Computed values

At the r²SCAN+rVV10 level, SnHf$_{3}$ (Cmcm) shows a ΔE$_{f}$ of -0.3 eV/atom.